clean (0001) facet of α-Al$_2$O$_3$, ligand transfer O* + CF4 → O-CF3* + F*, which hands F to a top Al atom (originally bonded to 3 O), lateral cell area of 1.37 nm² by r2SCAN+rVV10 → F-Al separation at the saddle point (bond formed in the reaction) 1.70 Å, C-O separation at the saddle point (bond formed in the reaction) 2.64 Å, interatomic C-F distance in the activated complex (bond cleaved by the reaction) 2.38 Å, lower bound on the magnitude of the transition-state imaginary frequency 172 cm^-1